Simulation summary

Q: What does r²SCAN give for Zr4Bi2Sb [No. 122]?
A: The small-sphere absorption in water over the 400–700 nm range is 15 μm²/μm³ and the small-sphere absorption in water over the 700–1350 nm range is 6.5 μm²/μm³.